DFT results

* wurtzstannite HgCu2GeS4: DFT-r2SCAN K_0 76 GPa